{"compound": "WFeNiIr", "space_group": "I-4m2", "method": "r²SCAN", "unscreened plasma energy of free electrons [eV]": 4.45, "least unscreened plasma energy over polarisations [eV]": 4.02, "lowest plasmon [eV]": 15.59, "sunlight absorbed by an opaque piece [%]": 39, "daylight through a 10 nm film [%]": 13, "width of hyperbolic range [eV]": 0.00}
{"compound": "LaCuAgSn2", "space_group": "I-4m2", "method": "r²SCAN", "unscreened plasma energy of free electrons [eV]": 4.30, "least unscreened plasma energy over polarisations [eV]": 4.19, "lowest plasmon [eV]": 12.70, "sunlight absorbed by an opaque piece [%]": 45, "daylight through a 10 nm film [%]": 25, "width of hyperbolic range [eV]": 0.00}